Simulation summary

Q: What does HSE06 give for a regular O atom (as a self-trapping site) near the interface of amorphous HfO2 on amorphous In3GaZn2O8 (2-coordinated site (all Hf) in amorphous HfO2, 6.2 Å away from interface 2) (remark: one site in one model; a metastable level; this method missed its lab check)?
A: The ε(+2/+1) − E_VBM, a-In3GaZn2O8 is 1.25 eV, the (+2/+1) charge transition level below the CBM of amorphous In3GaZn2O8 is 1.01 eV, the ε(+2/+1) − E_VBM, a-HfO2 is 1.16 eV and the (+2/+1) charge transition level below the CBM of amorphous HfO2 is 4.40 eV.

Task: estimate the HISS result for near-interfacial V_O in an amorphous Al2O3/In3GaZn2O8 bilayer, both layers amorphous (2.3 Å deep in the a-In3GaZn2O8 layer measured from interface 1, bonded to 2 Ga and 1 Zn) (remark: one site in one model; one charge is only metastable; the glass itself may hold the carrier; includes a wider rearrangement of the stack; not converged with the cell's size; a lower structure may be missing; the same calculation in HSE06 missed its lab check).
Answer: ε(+2/+1) − E_VBM, a-In3GaZn2O8 4.03 eV and ε(+2/0) − E_VBM, a-In3GaZn2O8 3.36 eV